Simulation summary

Within r2SCAN, the TaSn2 (101) surface (#140) (6.5 Å film) (remark: doubtful: the cells may differ in a second way, such as a distortion that only some of them made, so their differences needn't come from the stated change) is found to have a surface formation energy of 1.06 J/m2.